Calculated properties

PBEsol gives W_Ni in L12 MnNi3 (sublattice concentration 1/24) (remark: doubtful) a cell spin magnetic moment of 34.47 Bohr magnetons.
r2SCAN+D3(BJ) predicts that N substituting for O (site 1 of 3) in K2S2O5 (P21/m) (1 in 20) has a cell spin magnetic moment of 1 Bohr magnetons and a maximum local spin moment of 0.130 Bohr magnetons.
PBEsol predicts that Nb_Al^{0} in AlNbO4 (C2/c, No. 15) (calculated in a cell of 24 atoms) (remark: doubtful) has a cell spin magnetic moment of 0.320 Bohr magnetons.
r2SCAN+D4 gives As_O (5-fold site) in BaAl2O4 (P6_322, No. 182) (dopant: As, 3.12%) a cell spin magnetic moment of 1 Bohr magnetons and a maximum local spin moment of 0.438 Bohr magnetons.
HSE06 predicts that Si_Al^{0} in SrAlSiN3 (P2_1, No. 4) (calculated in a cell of 48 atoms) (remark: doubtful) has a cell spin magnetic moment of 0.000 Bohr magnetons and a maximum local spin moment of 0.000 Bohr magnetons.
BEEF-vdW predicts that As_O (2-fold site) in wolframite-type ZnMoO4 (sublattice concentration 1/16) has a cell spin magnetic moment of 1 Bohr magnetons and a maximum local spin moment of 0.742 Bohr magnetons.
LDA gives V_Cl^{0} in Cs2PbCl2At2 (I4/mmm, No. 139) (calculated in a cell of 35 atoms) a cell spin magnetic moment of 1 Bohr magnetons and a maximum local spin moment of 0.421 Bohr magnetons.
r2SCAN gives Bi substituting for Sn in Ca2SnO4 (Imma) (1 in 4) (remark: doubtful: the moment doesn't fit the electron count, so bands are partly filled on this k-mesh) a cell spin magnetic moment of 0.889 Bohr magnetons and a maximum local spin moment of 0.151 Bohr magnetons.